{"compound": "dried non-crystalline SiO2 with strained, surface-exposed Si and free OH at an areal density of 1.4 nm⁻²", "system": "C atom (bonded to H, N and C; one of 2 alike) of intact adsorbed pyridine, θ = 0.69 nm⁻²", "method": "r2SCAN ΔSCF on r2SCAN+rVV10 geometries", "remark": "not checked against measurements; one small patch, and a learned potential made the glass; the surface is metastable, as it has a lower form; less sure, as electrons probably drifted into a level that the hole pulls down", "core-level C 1s binding-energy shift (relative to C bonded to H, N and C in gaseous pyridine) [eV]": 1.36, "final-state (screening) part of the C 1s shift (relative to C bonded to H, N and C in gaseous pyridine) [eV]": -0.89}
{"compound": "Ru(0001)-(2×2) with 0.25 ML of O in hcp sites", "system": "C atom (bonded to H and 2 N; C-N 1.34 Å) of intact adsorbed 1,2,4-triazole, θ = 0.99 nm⁻²", "method": "PBEsol ΔSCF on r2SCAN+rVV10 geometries", "remark": "not checked against measurements", "core-level C 1s binding-energy shift (relative to C bonded to H and 2 N in gaseous triazole, 1.32 and 1.36 Å from its heavy neighbours, after adding the adsorbate-free surface's work function) [eV]": -1.33}
{"compound": "clean Mo(110) surface", "system": "C atom (bonded to H and 2 C, and to Mo of the surface; C-C 1.43 to 1.46 Å, C-surface Mo 2.25 Å; one of 2 alike) of intact adsorbed benzotriazole, θ = 0.89 nm⁻²", "method": "PBEsol ΔSCF on r2SCAN+rVV10 geometries", "remark": "not checked against measurements", "core-level C 1s binding-energy shift (relative to C bonded to H and 2 C in gaseous benzotriazole, 1.38 and 1.41 Å from its heavy neighbours, after adding the adsorbate-free surface's work function) [eV]": -1.57}
{"compound": "hydroxylated α-Al2O3(0001), with 15.3 bridging OH per nm²", "system": "C atom (in C2H6AlO3; bonded to 3 H and Al) of the adsorbed product of the step O-AlMe2* + O3 → O-AlMe(CH2-OOOH)* (earlier: AlMe3 monomer binds at O-H and loses Me as CH4), coverage 0.73 per nm²", "method": "r2SCAN ΔSCF on r2SCAN+rVV10 geometries", "remark": "not checked against measurements; the product may have lower forms", "C 1s core-electron binding energy shift (ΔCEBE) relative to C attached to 3 H and Al in an isolated Al(CH3)3 molecule [eV]": -2.01, "initial-state term of the carbon 1s core-level shift (CLS), taking carbon bonded to 3 H and Al in an isolated Al(CH₃)₃ molecule as zero [eV]": -1.13, "final-state (screening) part of the C 1s shift (relative to C bonded to 3 H and Al in gaseous AlMe3) [eV]": -0.88}
{"compound": "Ir(111) slab with a p(2×2) array of O adatoms in threefold fcc positions (¼ monolayer)", "system": "C atom (bonded to H, 2 C and Pt, and to Ir of the surface) of intact adsorbed Pt(MeCp)Me3, θ = 0.98 nm⁻²", "method": "RPBE ΔSCF on r2SCAN+rVV10 geometries", "remark": "not checked against measurements", "core-level C 1s binding-energy shift (relative to C bonded to H, 2 C and Pt in gaseous Pt(MeCp)Me3, 1.41, 1.43 and 2.33 Å from its heavy neighbours, after adding the adsorbate-free surface's work function) [eV]": -0.28}
{"compound": "bare monoclinic HfO2(-111)", "system": "C atom (bonded to 3 H and Al) of intact adsorbed AlMe2Cl, coverage 0.76 per nm²", "method": "PBEsol ΔSCF on r2SCAN+rVV10 geometries", "remark": "not checked against measurements", "C 1s photoelectron binding-energy shift ΔEb, taking C bonded to 3 H and Al in gaseous AlCl(CH3)2 as zero [eV]": -1.43}
{"compound": "Si(100)-(2×1), with one H on each dimer atom", "system": "C atom (in C6H10; bonded to 3 H and C; one of 2 alike) of reacted 3-hexyne (inserted into a surface Si-Si bond), coverage 0.85 per nm²", "method": "PBEsol ΔSCF on r2SCAN+rVV10 geometries", "remark": "not checked against measurements; other products may be lower", "core-level C 1s binding-energy shift (relative to C bonded to 3 H and C in gaseous hexyne) [eV]": -1.08}